{"formula": "AgCu2AsS4", "sg": "Pmn21", "case": "(230) surface", "xc": "DFT-r2SCAN", "surface energy σ [J m⁻²]": 0.29}
{"formula": "Hf3TaAl2C2", "sg": "P3m1, no. 156", "xc": "DFT-r2SCAN", "compression modulus [GPa]": 159}
{"formula": "BaRh2", "sg": "Fd-3m", "case": "(331) surface", "xc": "DFT-r2SCAN", "workfunction [eV]": 2.76}
{"formula": "Cd5SeS4", "sg": "Cmc21", "xc": "DFT-r2SCAN", "formation energy per atom [eV atom⁻¹]": -0.80}
{"formula": "Ca3Ti2O7", "sg": "Cmc2_1, no. 36", "xc": "Boltzmann equation in the hybrid HSE06", "mean relative phonon linewidth at 600 K (BTE, HSE06) [%]": 8.84}
{"formula": "Li3PaO4", "sg": "I4/mmm, no. 139", "xc": "DFT-HSE06", "volume [Å^3/atom]": 10.6}
{"formula": "ordered Mg0.75Cd0.25Te", "sg": "P-43m, no. 215", "xc": "r2SCAN+rVV10", "hydrostatic piezoelectric coefficient dh [pC/N]": 0.0, "largest shear piezoelectric strain constant [pC/N]": 7.22, "maximum thickness-shear mode (TSM) coupling k² [%]": 1.4}
{"formula": "ordered HgSe0.75S0.25", "sg": "Pmn2_1, no. 31", "xc": "DFT-r2SCAN", "volume [Å^3/atom]": 28.7}